Calculated properties

N12-SX run on MoN2F4 [P-1] finished: largest on-site spin moment = 1.737 Bohr magnetons